Formula  System  Theory  Remark  Result
one argon atom on free-standing single-layer hexagonal BN containing a single boron vacancy  at the transition state for passing through  r²SCAN+rVV10  -  maximal single-atom displacement in the host sheet 1.25 angstrom; distortion energy of the sheet 2.20 eV; total magnetic moment 1 μB; size of the largest atomic moment that opposes the main one (in its PAW sphere) 0.59 μB; size of the largest atomic moment (in its PAW sphere) 0.62 μB
one H2 molecule on free-standing graphene with a six-atom hole (one ring)  in its physisorption well  r²SCAN+rVV10  the molecule can also react with the sheet  maximal single-atom displacement in the host sheet 0.01 angstrom; total magnetic moment 0.00 μB; size of the largest atomic moment that opposes the main one (in its PAW sphere) 0.58 μB; size of the largest atomic moment (in its PAW sphere) 0.58 μB